DFT results

formula  case  theory  remark  lower limit of log10 of the uptake rate on Mo(110) over that on H-terminated Si3N4 (250 °C)  upper limit of log10 of the uptake rate on Mo(110) over that on H-terminated Si3N4 (250 °C)
bare Mo(110) versus β-Si3N4(0001) with 6.0 Si-H and 6.0 NH per nm²  initial uptake of MoCl5 with no inhibitor, p_precursor = 10 Pa  transition-state theory on r2SCAN+rVV10 (no better than guessing on published processes)  this method missed its lab check on sticking probabilities; first steps on ideal surfaces, not a film's selectivity; the limits are for a further step that takes 1 s or no time; this approach missed its lab check on selectivity; uptake on H-terminated Si3N4 is rough; uptake on Mo(110) may be too high  9.1  10.2